DFT results

Calculations on a H interstitial defect adjacent to substitutional Nb on the Zr site in monoclinic ZrO2 (space group P2_1/c, monoclinic) (charge 0) with r2SCAN meta-GGA (remark: such values missed their lab check, which had only other elements) yield a Zr 3d XPS binding energy shift from the pristine host (initial-state approximation, one atom 2.8 Å away from the defect center) of 0.12 eV, a Zr 3d XPS binding energy shift from the pristine host (initial-state approximation, one atom 3.2 Å away from the defect center) of -0.02 eV, a Zr 3d XPS binding energy shift from the pristine host (initial-state approximation, one atom 3.5 Å away from the defect center) of 0.02 eV, a Zr 3d XPS binding energy shift from the pristine host (initial-state approximation, one atom 3.6 Å away from the defect center) of 0.11 eV, a Zr 3d XPS binding energy shift from the pristine host (initial-state approximation, one atom 3.7 Å away from the defect center) of 0.00 eV and a Zr 3d XPS binding energy shift from the pristine host (initial-state approximation, one atom 3.8 Å away from the defect center) of -0.14 eV.